[DFT-HSE06] Sm₃InS₆ [Pnnm], (010)-oriented surface, terminated by a half layer of In, with S beneath, from the bulk band edges (remark: 4f levels left out): CBM depth below vacuum = 5.0 eV
[DFT-r2SCAN] Li₂(BH₄)(NH₂) [R3̄], (112̄0)-oriented surface, H-terminated, with 2 H and Li beneath, from the bulk band edges: CBM depth below vacuum = 1.1 eV
[DFT-r2SCAN] La3AgSnS7 [P63], (10-10) surface, ending in S over S and La, from the bulk band edges: CBM depth below vacuum = 3.6 eV
[DFT-HSE06] C8H14N2O9Sr [C2/c], (110) surface, ending in half a plane of O over HN, from the bulk band edges: CBM depth below vacuum = 1.4 eV
[DFT-HSE06] AgPtAsS₂ [Cmc2₁], (001)-oriented surface, S-terminated, with S and AgPt beneath, from the bulk band edges: CBM depth below vacuum = 5.4 eV
[DFT-HSE06] BaInNbO₅ [C2/c], (110)-oriented surface, O-terminated, with Ba beneath, from the bulk band edges: CBM depth below vacuum = 2.2 eV
[DFT-HSE06] BaCuTeF [P4/nmm], (101)-oriented surface, Te-terminated, with CuF beneath, from the bulk band edges: CBM depth below vacuum = 2.5 eV
[DFT-HSE06] La2SiO4Se [Pbcm], (001) surface, ending in half a plane of LaSe over O, from the bulk band edges: CBM depth below vacuum = 0.9 eV
[DFT-r2SCAN] stannite copper zinc germanium sulfide, (110)-oriented surface, terminated by a half layer of Cu₂S₂, with ZnGeS₂ beneath, from the bulk band edges: CBM depth below vacuum = 4.8 eV
[DFT-HSE06] Sr₂NbMoO₆ [C2/m], (100)-oriented surface, Sr₂O₂-terminated, with 2 O beneath, from the bulk band edges: CBM depth below vacuum = 0.8 eV
[DFT-HSE06] Cu2ZnSiTe3S [Cm], (110) surface, ending in half a plane of Zn over Te, from the bulk band edges: CBM depth below vacuum = 4.1 eV
[r²SCAN+U] CsVF₄ [P2/c], (010)-oriented surface, Cs-terminated, with Cs and 4 F beneath, from the bulk band edges: CBM depth below vacuum = 1.7 eV
[DFT-HSE06] KZnBe3F9 [P-6c2], (11-20) surface, ending in F over half a plane of Be2F4, F, Be and 4 F, from the bulk band edges: CBM depth below vacuum = 3.0 eV
[r²SCAN+rVV10] As₂Se₂S [R3̄m], (0001)-oriented surface, Se-terminated, with As beneath, from the bulk band edges: CBM depth below vacuum = 4.6 eV
[DFT-HSE06] BeCdGe₂P₄ [I4̄], (001)-oriented surface, terminated by a half layer of P, with CdGe beneath, from the bulk band edges: CBM depth below vacuum = 4.0 eV
[DFT-r2SCAN] Ag₂InGaS₄ [I4̄], (101)-oriented surface, Ag-terminated, with S and Ag beneath, from the bulk band edges: CBM depth below vacuum = 4.6 eV